First-principles data

We ran TM on Ti4Ag4Cu4Al3Ga [P-43m] (remark: doubtful: it includes the strain energy of another functional's geometry) and found that its formation energy referenced to the F-43m phases of TiAgCuAl and TiAgCuGa is 0.061 meV atom⁻¹.